| Compound | Space group | Case | Method | Remark | Result |
|---|---|---|---|---|---|
| ZnGaSi2P4 | P1 | - | r2SCAN+rVV10 | - | average volume per atom 19.3 Å3/atom |
| TeSeO | P21/c | - | r2SCAN+rVV10 | - | calculated density 5.65 g/cm3; energy relative to competing phases 138 meV/atom; cohesive energy per atom 3.11 eV per atom |
| Er(OH)Se | Pnma | - | r2SCAN+rVV10 | - | formation energy from the elements -2.23 eV per atom |
| Mn2InGaAl2Te6Se2 | Pm | - | r2SCAN+rVV10 | - | maximum atomic magnetic moment μ_max 4.28 Bohr magnetons; J_s 0.00 T; energy of the lowest non-ferromagnetic order relative to the ferromagnetic state -62 meV per magnetic atom |
| MgSc4ON4 | I4/m | - | DFT-r2SCAN | - | total magnetic moment per atom 0.00 μ_B/atom |
| TaCo3Ru4 | Im-3m | double counting: fixed, bands: r2scan, kelvin: 600 | r2SCAN+DMFT at 600 K with a fixed double counting, paramagnetic | - | energy gap from paramagnetic DMFT 0.0 eV; largest screened local moment along one axis from paramagnetic DMFT 0.90 Bohr magnetons; max. local √⟨m_z²⟩ (DMFT) 1.66 Bohr magnetons |
| BaCu2O2 | I41/amd | - | DFT-r2SCAN | - | calculated density 5.98 g/cm3; cohesive energy per atom 4.60 eV per atom |
| Gd3InO6 | R-3 | - | DFT-r2SCAN | not an altermagnet | maximum spin polarization of the current over all directions 0.00 %; max. AM spin splitting 0.00 eV; average altermagnetic spin splitting 0.000 eV |
| Cr2Se2IBr | Pm | - | DFT-HSE06 | - | computed smallest direct gap 1.87 eV |
| Mn6SiO8 | I-4 | - | r2SCAN+U | - | average volume per atom 13.0 Å3/atom |
| Ti7FeC6N2 | Fm-3m | double counting: fixed, bands: r2scan, kelvin: 600 | r2SCAN+DMFT at 600 K with a fixed double counting | - | spectral weight on magnetic ions normalised to the total at the poorer edge of the DMFT energy gap, assigned 0 if there is no gap or a broad band sets it 0.00 % |
| In2AlO4 | Cmcm | - | DFT-r2SCAN | - | calculated density 5.53 g/cm3; energy relative to competing phases 163 meV/atom; cohesive energy per atom 4.94 eV per atom |
| BaGe2NbN5 | R3m | - | DFT-r2SCAN | - | formation energy from the elements -0.57 eV per atom |
| MgCo2Sn | Fm-3m | - | DFT-r2SCAN | - | average volume per atom 14.4 Å3/atom |
| Y5ScFe12Os6B12 | R-3m | - | DFT-r2SCAN | - | maximum atomic magnetic moment μ_max 2.19 Bohr magnetons; J_s 0.00 T; absolute spin polarisation at the Fermi level 0.00 %; energy of the lowest non-ferromagnetic order relative to the ferromagnetic state -33 meV per magnetic atom |
| phosphorus monoxide (PO) | P-3m1 | - | r2SCAN+rVV10 | - | total magnetic moment per atom 0.00 μ_B/atom |
| lithium iodide (LiI) | Fm-3m | - | G0W0 from r2SCAN | - | computed difference between the direct and fundamental G0W0 band gaps without excitonic effects 0.00 eV |
| InGeSb | P3 | - | r2SCAN+rVV10 | - | calculated density 5.61 g/cm3; energy relative to competing phases 48 meV/atom; cohesive energy per atom 3.25 eV per atom; DOS at E_F 0.07 per eV per atom |
| bismuth dioxide (BiO2) | C2/c | (110) surface plane | DFT-r2SCAN | - | E_vac − E_VBM 5.13 eV |
| Pt4CuSb3 | Ibam | - | r2SCAN+rVV10 | - | formation energy from the elements -0.24 eV per atom |
| LiSbSe2 (021) surface | Cm | - | DFT-r2SCAN | - | surface energy γ 0.20 J/m2 |
| MgGe2Bi2 | I41/amd | - | r2SCAN+rVV10 | - | calculated density 6.18 g/cm3; energy relative to competing phases 227 meV/atom; cohesive energy per atom 2.88 eV per atom; DOS at E_F 0.21 per eV per atom |
| Sc2Te2Se | C2/c | - | r2SCAN+rVV10 | - | formation energy from the elements -1.61 eV per atom |
| FeZrO4 | P1 | - | r2SCAN+U | - | calculated density 4.79 g/cm3; energy relative to competing phases 66 meV/atom |